GaAlP2 (space group R3m), (11-20) surface, 5.8 Å film; DFT-PBE; ionization energy: 5.7 eV
HfOS(001) surface (space group P2_13), d_slab = 5.6 Å; DFT-PBEsol; ionization energy: 5.7 eV
TiBrCl(100) surface (space group P4/nmm), d_slab = 11.5 Å; DFT-HSE06; ionization energy: 6.0 eV
WSeS (space group C2/m), sheet, 2 layers; DFT-PBE; ionization energy: 5.0 eV
GaInNAs(11-20) surface (space group P3m1), d_slab = 5.6 Å; DFT-PBEsol; ionization energy: 5.2 eV
ZnCdSeTe(11-20) surface (space group R3m), d_slab = 12.7 Å; DFT (LDA); ionization energy: 5.3 eV
lead tin oxide (PbSnO2) (space group I-4m2), isolated sheet, thickness of 2 layers; rVV10; ionization energy: 4.5 eV
CuPt-ordered GaInAs2(11-20) surface (space group R3m), d_slab = 4.2 Å; HSEsol; ionization energy: 5.7 eV
β-HgCu2I4(101) surface (space group I-42m), d_slab = 16.2 Å; DFT-PBEsol; ionization energy: 5.2 eV
titanium bromide (TiBr3) (space group R-3), isolated sheet, layer count 1; DFT-r2SCAN; ionization energy: 5.5 eV
ferroelectric NbLiO3(11-20) surface (space group R3c), d_slab = 10.1 Å; optB86b-vdW; ionization energy: 7.1 eV
rutile SnO2 (space group P42/mnm), (001) surface, 8.0 Å film; HSE06@PBE; ionization energy: 7.9 eV; vs observed: SnO2 (P42/mnm): ionisation energy 8.6 eV
magnesium zinc oxide (MgZnO2) (space group P3m1), (11-20) surface, d_slab = 9.8 Å; DFT-r2SCAN; ionization energy: 5.8 eV
PbSbAsO6(11-20) surface (space group P312), d_slab = 7.8 Å; HSE06@PBE; ionization energy: 8.4 eV
strontium magnesium iron hydride (SrMg2FeH8) (space group P-3m1), (10-10) surface, d_slab = 3.9 Å; DFT-PBE (remark: doubtful); ionization energy: 3.8 eV
alpha-PbO (space group P4/nmm), sheet, 4 layers; DFT-PBE; ionization energy: 4.1 eV
cubic PtK2Br6(111) surface, d_slab = 5.8 Å; HSE06@PBE; ionization energy: 7.1 eV
Bi2Sb2S3Te3 (space group Cm), sheet, 2 layers; DFT-HSE06 (remark: doubtful: the run may have ended in a false, metastable or unconverged electronic or spin state); ionization energy: 5.6 eV
HgZnSSe(11-20) surface (space group R3m), d_slab = 6.1 Å; DFT-PBEsol; ionization energy: 5.7 eV
Tl2O (space group R-3m), sheet, 1 layer; r2SCAN+rVV10; ionization energy: 5.1 eV
3C-SiC (space group F-43m), (110) surface, 6.2 Å film, hydrogen-capped; PBEsol+D3(BJ); ionization energy: 5.2 eV
SnSiO4 (space group Cmmm), (010) surface, 9.8 Å film; r2SCAN+rVV10; ionization energy: 7.3 eV
MnZnF2Cl2 (space group Cmmm), (100) surface, 10.2 Å film; DFT-PBEsol; ionization energy: 6.0 eV
Pb2SSe(100) surface (space group P4/nmm), d_slab = 8.6 Å; HSE06@PBE; ionization energy: 4.9 eV